Calculated properties

Within RPBE on r2SCAN geometries, Mn on Zr's site in Zr in P63/mmc (remark: not checked against measurements) is found to have a solution energy of Mn relative to bulk Mn of 0.46 eV.